First-principles data

Compound	Symmetry	System	Theory	Energy of formation [eV/atom]
Gd2NI3	C2/m	-	r²SCAN+rVV10	-1.69
K3TaSe4	I-43m	no spin	r2SCAN	-1.32